Calculated properties

amorphous Al₂O₃ surface with 7.2 fluorine atoms per square nanometer, etch step *AlF2 + *O + HF(g) + H2O(g) → *AlF2-F + *O-H + H2O(g) (HF splitting its H-F bond over AlF2 and O, with H2O as the proton's relay), site with one Al initially bonded to two F (1.65, 1.72 Å) and two O (1.79, 1.82 Å), cell area 1.11 nm² by r2SCAN+rVV10 (remark: one patch of a glass that a learned potential made; one site of one small amorphous model; other bonds change too; the surface is metastable, as it has a lower form) -> E_HOMO − E_vac of the slab (after the step, any gaseous product desorbed) -8.52 eV, vacuum-aligned lowest unoccupied level of the product slab, free of gaseous products -3.95 eV, outward dipole difference per cell, μ_final − μ_initial, between the surfaces after and before the step, with any gaseous product desorbed 0.02 e Å
F/Si(100)-(2×1) with F-Si-Si-F dimers, etch step (*Si)2(*SiF)SiF + NH3(g) → (*Si)2(*SiF)Si(NH2) + HF(g) (NH3 replacing F), simulation box with 1.18 nm² in-plane area by r2SCAN+rVV10 (remark: its k-points omit Γ, so the gap may be too wide) -> HOMO level of the slab before the etch step (E_vac = 0) -6.77 eV, lowest unoccupied level of the slab relative to the vacuum level before reaction -5.34 eV, E_HOMO − E_vac of the slab (after the step, any gaseous product desorbed) -6.22 eV, vacuum-aligned lowest unoccupied level of the product slab, free of gaseous products -4.79 eV
HF-covered Ge(100), 1.6 molecules/nm² adsorbed on the clean p(2×2) buckled-dimer reconstruction, periodic surface cell, 1.28 nm² in area by HSE06//r2SCAN+rVV10 (remark: r2SCAN+rVV10 missed its lab check on level shifts) -> vacuum-referenced valence-band maximum (VBM) of the slab -5.72 eV, CBM of the slab vs. vacuum -4.61 eV
initially bare m-ZrO₂(-111) after adsorption of 1.5 HCl/nm², periodic surface cell, 1.33 nm² in area by HSE06//r2SCAN+rVV10 -> vacuum-referenced valence-band maximum (VBM) of the slab -7.65 eV, CBM of the slab vs. vacuum -2.50 eV
amorphous Si3N4 with 4.3 NH2 and 4.3 NH per nm², full inhibitor layer of benzenethiol (bound by PhSH + NH2* → C6H5S* + NH3), 1.16 nm² cell, 3.4 molecules per nm² by r2SCAN+rVV10 (remark: one patch of a glass that a learned potential made; the slab has a lower form; this layer may not form) -> slab E_HOMO (vacuum level = 0) -5.20 eV, LUMO energy of the slab relative to the vacuum level -1.67 eV
α-cristobalite SiO2(101) with 4.9 single silanols per nm², reaction O-SiH2(NEt2)* + NH2 → O-SiH(NEt2)* + NH3 (hydrogen abstraction by a radical; following O-H* + SiH2(NEt2)2 → O-SiH2(NEt2)* + HNEt2; the grafted Si is bonded to one O of the surface), 1.63 nm² cell by r2SCAN+rVV10 -> energy of the slab's highest occupied state with respect to vacuum after reaction and desorption of any gaseous byproduct -4.87 eV, lowest unoccupied energy level of the product slab with respect to vacuum, without any gaseous by-product -2.56 eV, μ_after − μ_before for the surface in this step (per cell, outward component, without any gaseous product) -0.03 e Å
amorphous HfO2 with 6.7 OH per nm², inhibitor layer of ethanol (bound by EtOH + OH* → C2H5O* + H2O), 1.19 nm² cell, 0.8 molecules per nm² by r2SCAN+rVV10 (remark: one patch of a glass that a learned potential made) -> slab E_HOMO (vacuum level = 0) -5.70 eV, LUMO energy of the slab relative to the vacuum level -1.41 eV
H/GaP(001)-(2×2), reaction As2(g) → As2* (adsorption of a growth species), one H on each dimer, 1.18 nm² cell by r2SCAN+rVV10 (remark: its k-points omit Γ, so the gap may be too wide) -> highest occupied level of the slab (before adsorption, relative to vacuum) -5.05 eV, lowest unoccupied level of the slab (before adsorption, relative to vacuum) -3.16 eV, highest occupied level of the slab (with the molecule adsorbed, relative to vacuum) -5.03 eV, lowest unoccupied level of the slab (with the molecule adsorbed, relative to vacuum) -3.98 eV
bare wurtzite ZnO(10-10), etch step *Zn + *OH + HCl(g) → *Zn-Cl + H2O(g) (HCl turning OH into H2O; once the site has reacted with 1 HCl), 1.34 nm² cell by r2SCAN+rVV10 -> HOMO level of the slab before the etch step (E_vac = 0) -6.03 eV, lowest unoccupied level of the slab relative to the vacuum level before reaction -4.78 eV, E_HOMO − E_vac of the slab (after the step, any gaseous product desorbed) -6.21 eV, vacuum-aligned lowest unoccupied level of the product slab, free of gaseous products -4.95 eV
bare MgO(100), etch step *Mg + *OH + HBr(g) → *Mg-Br + H2O(g) (HBr turning OH into H2O; once the site has reacted with 1 HBr), 1.41 nm² cell by r2SCAN+rVV10 -> HOMO level of the slab before the etch step (E_vac = 0) -6.17 eV, lowest unoccupied level of the slab relative to the vacuum level before reaction -2.29 eV, change in surface-normal dipole per cell at the TS vs. the pre-reaction surface (outward positive) -0.40 e Å
bare amorphous InGaZnO4, etch step COF2(g) → COF (on 1 Ga and 1 O) + F (on 2 Zn) (COF2 breaking its C-F bond), 1.16 nm² cell by r2SCAN+rVV10 (remark: one patch of a glass that a learned potential made) -> HOMO level of the slab before the etch step (E_vac = 0) -7.24 eV, lowest unoccupied level of the slab relative to the vacuum level before reaction -5.32 eV, outward dipole moment of the cell with the products adsorbed, relative to the unreacted surface -0.06 e Å
H/4H-SiC(0001) at a coverage of one H on every surface Si site, etch step (*C)3SiH + HF(g) + HF(g) → (*C)3SiF + HF(g) + H2(g) (HF replacing H, with a second HF as the proton's relay), simulation box with 0.98 nm² in-plane area by r2SCAN+rVV10 (remark: on the hexagonally stacked one of this polytype's two terraces) -> HOMO level of the slab before the etch step (E_vac = 0) -6.13 eV, lowest unoccupied level of the slab relative to the vacuum level before reaction -3.29 eV, change in surface-normal dipole per cell at the TS vs. the pre-reaction surface (outward positive) -0.04 e Å
GaF3(01-12) with one added GaF3 unit, 2.01 nm² cell by r2SCAN+rVV10 -> vacuum-referenced valence-band maximum (VBM) of the slab -10.18 eV, CBM of the slab vs. vacuum -5.71 eV
fluorinated bixbyite In2O3(111), with 3.4 bridging F per nm², 1.78 nm² cell by r2SCAN+rVV10 -> vacuum-referenced valence-band maximum (VBM) of the slab -7.25 eV, CBM of the slab vs. vacuum -5.48 eV
otherwise clean Si(001)-2×1, reaction F* + H* → HF(g) (recombinative desorption) at the two atoms of one dimer (Si-F and Ge-H), simulation box cross-sectional area: 2.36 nm2 by r2SCAN+rVV10 (remark: its k-points omit Γ, so the gap may be too wide) -> E_HOMO (slab, vs. vacuum, before reaction) -5.40 eV, slab LUMO energy relative to vacuum before the reaction step -4.77 eV, energy of the slab's highest occupied state with respect to vacuum after reaction and desorption of any gaseous byproduct -5.34 eV
amorphous Si₂N₂O surface with 1.7 NH₂/nm², 3.4 OH/nm² and 3.4 NH/nm², etch step (*NH)(*O)SiF2 + H2O(g) → (*O)SiF2(OH) + *NH2 (H2O breaking the Si-N back bond; once the site has reacted with 1 HF), at the Si that starts bonded to F at 1.58, F at 1.60, O at 1.62 and N at 1.68 Å, whose 1.68 Å bond breaks, 1.18 nm² cell by r2SCAN+rVV10 (remark: one patch of a glass that a learned potential made; one site of one small amorphous model; the surface is metastable, as it has a lower form) -> HOMO level of the slab before the etch step (E_vac = 0) -5.50 eV, lowest unoccupied level of the slab relative to the vacuum level before reaction -1.10 eV
clean Si(001)-2×1, with its top layer of Sb, reaction Ga (adatom) + Sb (top layer) → Ga (top layer) + Sb (adatom) (incorporation of an adatom), simulation box cross-sectional area: 2.36 nm2 by r2SCAN+rVV10 (remark: its k-points omit Γ, so the gap may be too wide) -> highest occupied level of the slab (with Ga as an adatom, relative to vacuum) -4.86 eV, lowest unoccupied level of the slab (with Ga as an adatom, relative to vacuum) -4.18 eV, highest occupied level of the slab (with Ga in the top layer, and the Sb atom that it displaced as an adatom nearby, relative to vacuum) -5.36 eV, lowest unoccupied level of the slab (with Ga in the top layer, and the Sb atom that it displaced as an adatom nearby, relative to vacuum) -4.38 eV
GaN(10-10) with coadsorbed NH₂ (one on each surface Ga) and H (one on each surface N), etch step *NH + HCl(g) → Cl (on 1 Ga) + *NH-H (HCl splitting its H-Cl bond), simulation box with 0.99 nm² in-plane area by r2SCAN+rVV10 -> HOMO level of the slab before the etch step (E_vac = 0) -5.09 eV, lowest unoccupied level of the slab relative to the vacuum level before reaction -2.53 eV, outward dipole moment of the cell with the products adsorbed, relative to the unreacted surface -0.31 e Å
Cl-substituted anatase TiO₂(101), with 2.6 O/nm² of the initially bare surface replaced by 2 Cl per O, periodic surface cell, 1.16 nm² in area by r2SCAN+rVV10 -> vacuum-referenced valence-band maximum (VBM) of the slab -8.33 eV, CBM of the slab vs. vacuum -5.92 eV